formula; symmetry; case; functional; remark; result
Rh(C2H4) adsorbed on Rh(211); -; -; optB88-vdW//rev-vdW-DF2; the same calculation in rev-vdW-DF2 missed its lab check; formation energy relative to Rh(s), CH4(g) and H2(g) 1.14 eV
antipolar orthorhombic Pbca Hf0.5Zr0.5O2 with cation fractions of 12.5% yttrium and 12.5% niobium; -; zero stress, one Hf12Zr12Y4Nb4O64 special quasirandom structure (SQS); HSE06 on r2SCAN+rVV10 geometries; not checked against measurements; "offset of the highest occupied level from that of the polar Pca2_1 phase, aligned at the anions -0.06 eV; E_CBM − E_CBM(polar Pca21 phase), aligned at the anions -0.15 eV"
β-Si3N4(0001) with mixed OH/NH termination (6.0 and 6.0 groups per nm², respectively); -; reaction O-H* + Ru(PhEt)(Et-chd) → O-Ru(Et-chd)(PhEt·H)* (Ru(PhEt)(Et-chd) = (1-ethyl-1,4-cyclohexadiene)(ethylbenzene)ruthenium), cell footprint 1.50 nm²; ωB97M-V//r2SCAN+rVV10; "not checked against measurements; the slab has a lower form"; reaction energy to the adsorbed products, relative to the separated reactants -0.29 eV
the gas-phase dissociation C2F3Cl → CFCl + CF2; -; parent molecule: chlorotrifluoroethylene; B2GP-PLYP-D3(BJ)//ωB97X-D3(BJ); not checked against measurements; bond dissociation energy at 0 K 3.62 eV
clean Ge(001)-(2×1) apart from the reaction site; -; "reaction BCl2* → BCl* + Cl* (decomposition of an adsorbed fragment; the group's Cl moves to a surface Ge atom that is two bonds from its site, and its B atom bonds to a surface Ge atom that is two bonds from its site) at the two atoms of one dimer (Ge-BCl2 and Ge-Cl), cell cross-section 2.56 nm² parallel to the surface"; transition-state theory on r2SCAN+rVV10; this method missed its lab check on barriers; "log10(k/s⁻¹) at 300 °C 2.1; log10(k/s⁻¹) at 400 °C 3.7; log10(k/s⁻¹) at 500 °C 4.9"
the reaction Ni(PF3)4* → Ni(PF3)3* + PF3* on Al/Ni-terminated NiAl(110); -; -; harmonic transition-state theory on RPBE//rev-vdW-DF2; -; "300 °C reverse rate constant per site at unit coverages, log10(k/s⁻¹) -0.7; log10 of the reaction probability per gas-surface collision at 300 °C -18.7"
aqueous cleavage of the Si-C bond of Si(OH)3-CH=CH2 (a cluster model of a low-k film, as made or after a plasma) by F⁻; -; microsolvated by 3 extra waters, 1 mol/L etchant, associative route; ωB97M-V/C-PCM//B3LYP-D4; "this method missed its lab check; the change with temperature is unreliable"; log10 of the per-bond transition state theory rate in s⁻¹ at 80 °C in 1 M etchant -8.7
NH2/H-terminated AlN(10-10) (one NH2 on each surface Al, one H on each surface N); -; band of the symmetric N-H stretch of NH2 bonded to Al and Hf (one mode per cell) at the reacting site after the step N-H* + HfCl4 → N-HfCl3* + HCl, cell covering 0.9 square nanometres; DFT-PBEsol; the product may have lower forms; average length of the stretching bonds 1.031 Å
hydroxyl-covered (0001) plane of α-phase Al2O3 with 15.3 × 10¹⁴ bridging OH groups per cm²; -; ordered monolayer of the aminosilane C6H17NSi (O-H* + R-SiMe2(NMe2) → O-SiMe2R* + HNMe2, R = ethyl), packing density 2.04 molecules/nm², 2 per supercell; rev-vdW-DF2; -; "average number of molecule–surface bonds 1 per molecule; avg. bond length, adsorbate Si to substrate O 1.67 Å"
phosphorus on Ni sites in the NiAl(110) / Ta-terminated WC-type TaN(0001) coincidence interface; -; 1.51 nm² of interface per solute atom, surface cell ratio 13:20, relative rotation 16.1°, residual TaN strain 1.5% / -0.6%; DFT-r2SCAN; "not checked against measurements; an idealized interface, with no sites tried inside the TaN; the host has moments that may be an artifact; the conductor would break within itself first"; free-surface segregation energy (substitutional, bulk NiAl reference, solute on the NiAl fracture face, negative = binding) -1.96 eV
the gas-phase ligand exchange Pt(acac)2 + AlH(CH3)2 → PtH(acac) + Al(acac)(CH3)2; -; acac: acetylacetonate; PBE0-D3(BJ)//ωB97X-D3(BJ); not checked against measurements; enthalpy of activation at 298 K (singlet pathway, from separated reactants) -19.6 kJ mol⁻¹
a free-standing (201) film of 5 cation layers cut from antipolar orthorhombic (Pbca) ZrO2; -; indexed on a 10.1 × 5.3 × 5.1 Å cell, bare; one-shot HSE06 on r2SCAN+rVV10 orbitals and geometries; "not checked against measurements; it may have no barrier to the lower form; only metastable; the k-mesh can miss a band edge"; "EA (bulk band edge, higher-vacuum-level surface) 2.16 eV; electron affinity (EA) based on the bulk conduction band edge, on the side where the vacuum level is lower 1.87 eV"
decomposition of surface-bound CH3CCH to surface-bound CH3CC and hydrogen adatom on Mo(110); -; -; rev-vdW-DF2; -; "TS C···H distance (bond cleavage) 1.41 Å; TS imaginary mode frequency with a frozen slab (absolute value) 967 cm⁻¹; total net Bader charge of the adsorbed species in the TS geometry -1.29 e; zero-point energy correction to the forward activation energy -0.16 eV"
amorphous SiO2 with 4.1 F per nm²; -; etch step (*O)2SiF2 + CF3(g) → (*O)SiF2(CF3) + *O• (CF3• breaking the Si-O back bond, from the Si side), at a site with one Si that starts bonded to F at 1.56, F at 1.58, O at 1.60 and O at 1.61 Å, whose 1.61 Å bond breaks, 1.45 nm² cell; HSE06-D3(BJ)//r2SCAN+rVV10; "this method missed its lab check on barriers; a lower path may exist; one patch of a glass that a learned potential made; one site of one small amorphous model; semilocal DFT tends to lower or remove radicals' barriers; the surface is metastable, as it has a lower form"; "ΔE‡ relative to the adsorbed reactants 2.83 eV; transition-state energy relative to the separated reactants 2.73 eV; backward barrier 0.11 eV; overall forward barrier (maximum energy rise between any two states in reaction order) 2.83 eV"
hexagonal TiRuP; #189; geometry optimized at the r²SCAN level; r2SCAN + spin-orbit coupling; -; "ballistic conductance per unit area across the (0001) plane 0.726 ×10¹⁵ S/m²; ballistic conductance per unit area across the (10-10) plane 0.313 ×10¹⁵ S/m²; ballistic conductance per unit area across the (11-20) plane 0.310 ×10¹⁵ S/m²; ballistic conductance per unit area across the (10-11) plane 0.637 ×10¹⁵ S/m²"
gaseous RhBr3⁺; -; quartet, cation of: rhodium tribromide; ωB97X-D3(BJ); "a ground state's spin is unsure; the ion may have a lower form"; "Hirshfeld charge on Rh 0.50 e; least positive Hirshfeld partial charge among the bromine atoms 0.14 e; highest q_Hirshfeld among the Br atoms 0.22 e; net Hirshfeld spin population at the Rh site 1.57; lowest Hirshfeld spin population (Nα − Nβ) on one Br atom 0.47; max. Hirshfeld spin on any one Br atom 0.49"
amorphous solid Rh80N20; -; melt-and-quench structure, atoms held fixed; r2SCAN + Kubo-Greenwood on PBEsol geometries; "this method missed its lab check on glasses; some light atoms bonded to each other; a learned potential made the glass"; ρ0 96.5 μΩ-cm
CH3C(CH2)CH3(ads) → CH3C(CH2)CH2(ads) + H(ads) on Al-terminated θ-phase CuAl2(001); -; -; RPBE//rev-vdW-DF2; not checked against measurements; energy of reaction with all species adsorbed separately 0.20 eV
a-In–Ga–Zn–O with cation ratio In:Ga:Zn = 3:1:2; -; "In atom (bonded to 6 O; 3.63 Å from the defect) at an O vacancy (charge 0; the missing O was bonded to 3 In; nearest metals In at 1.3 Å, In at 1.9 Å, In at 2.6 Å, In at 3.6 Å and Zn at 3.8 Å)"; LAK on r2SCAN geometries; "such values missed their lab check, which had only other elements; a learned potential made the glass"; ¹¹⁵In quadrupole coupling C_Q (eQV_zz/h) -215 MHz
hydrogen-terminated silicon (100)-(2×1) with one hydrogen atom at each end of every dimer; -; band of the antisymmetric Hf-Cl stretch of Cl bonded to Hf (2 modes per cell) at the reacting site after the step Si-H* + HfCl4 → Si-HfCl3* + HCl, cell covering 1.2 square nanometres; DFT-PBEsol; "not checked against measurements; the product may have lower forms; rough, from few k-points"; IR intensity per cell summed over both in-plane directions 180 km/mol
Nb-doped InGaZnO4 (R3m, 25% of Ga sites substituted, 3.1×10²¹ cm⁻³); -; Ga and Zn on separate crystal planes, periodically arranged neutral dopants, cell fixed to the undoped r2SCAN one, site point group m, spin-orbit interaction omitted; DFT-r2SCAN; "not checked against measurements; another form is close in energy, and other methods may prefer it; the band is ill-defined, so it's taken as rigid; dopant states pin the Fermi level, so the carrier count is an estimate"; EF − EC 1.784 eV
an interstitial O2 molecule in amorphous In-Zn oxide (In:Zn = 1:1); -; at a site beside a void where it rests at charge -1 as a superoxide ion, with O bonded to Zn at 1.99 Å, Zn at 2.09 Å, and O bonded to Zn at 2.32 Å, In at 2.41 Å, Fermi level at the conduction band minimum, against O2 gas; HISS; "a learned potential made the glass; not checked against measurements, and a related check on crystals missed; without dispersion; one site in one model; includes a lasting rearrangement of the glass"; energy required to form the defect in charge state -2 -0.69 eV
hydrogen interstitial defect in a-In-Ga-O, In/Ga = 1/5; -; site-averaged; DD-PBE0; "a learned potential made the glass; not checked against measurements; some of its traps are shallow in r2SCAN, and may ionise in a larger cell"; "(−/+) defect level below the bottom of the conduction band 0.12 eV; energy separation EC − ET for the +1/-1 transition, each charge state having made any downhill hop 0.09 eV"
amorphous Al2O3 on an amorphous In3GaZn2O8 substrate; -; "O atom (bonded to 1 H at 1.02 Å and 2 Al at 1.75 to 1.81 Å; bonded to the added H; 3.6 Å into the amorphous Al2O3 from the interface) at interstitial H (charge +1; 4.1 Å into the amorphous Al2O3 from the interface) in a stack"; r2SCAN ΔSCF on HSE06 geometries; "atoms' shifts narrowly missed their lab check; one small model of the interface; includes a wider rearrangement of the stack; includes this model's interface dipole"; O 1s core-level shift with respect to the mean binding energy in the interior of a-In3GaZn2O8 without the defect 2.33 eV